With r2SCAN+D3(BJ), we obtain for AlAsIn<sub>2</sub>P<sub>2</sub> (No. 8) (remark: doubtful: it includes the strain energy of another functional's geometry) a formation energy from the elements of -0.45 eV per atom.
With WC, we obtain for PtS<sub>4</sub>Se<sub>4</sub>Sn<sub>3</sub> (No. 12) (remark: doubtful: it includes the strain energy of another functional's geometry) a formation energy from the elements of -0.43 eV per atom.
Calculations on NbO<sub>5</sub>Ta (No. 1) with DFT-r2SCAN yield a formation energy from the elements of -2.93 eV per atom.
Calculations on xenotime-type scandium orthoarsenate with DFT-r2SCAN yield a formation energy from the elements of -2.50 eV per atom.
With PBEsol+D3, we obtain for GaAl3PSb2As (Pm) (remark: doubtful: it includes the strain energy of another functional's geometry) a formation energy from the elements of -0.25 eV per atom.
With DFT-r2SCAN, we obtain for AlO<sub>3</sub>Ti (No. 161) (remark: doubtful: it includes the strain energy of another functional's geometry) a formation energy from the elements of -3.12 eV per atom.
Calculations on Al<sub>3</sub>AsNP (No. 44) with MACE-MPA-0 (machine-learned potential) (remark: doubtful: it relaxed to a cell whose proportions differ from the given one's by over 8%) yield a formation energy from the elements of -0.63 eV per atom.
Calculations on Al<sub>12</sub>Mo<sub>2</sub>TiW (No. 2) with revTPSS (remark: doubtful: it includes the strain energy of another functional's geometry) yield a formation energy from the elements of -0.29 eV per atom.